Calculated properties

Calculations on a reorganized form of the bare monoclinic ZrO2 (001) facet after HBr adsorption to a coverage of 5.6 nm⁻² (simulation cell with a 1.07 nm² cross-section parallel to the surface) with r2SCAN+rVV10 (remark: a rebuilt layer, which a real surface needn't reach; from a provisional projection) yield a ⟨ICOHP⟩ of Br–Zr bonds, added Br bound to 1 Zr of -3.07 eV and a mean Br-Zr bond order (ICOBI) for added Br bonded to 1 Zr of 0.58.